First-principles data

clean (001)-oriented monoclinic ZrO₂ surface, surface Zr atom (bonded to 6 O, and to S of the adsorbate; 1.1 Å below the adsorbate-free surface's top heavy atom) beside reacted EtSH (split into C2H5S (on Zr) and H (on O)), θ = 0.93 nm⁻² by HSE06 ΔSCF on r2SCAN+rVV10 geometries (remark: its lab check passed, but had no case like this; the surface is metastable, as it has a lower form; other products may be lower; less sure for a transition metal in a compound) -> Zr 3d5/2 BE shift from the substrate signal 0.12 eV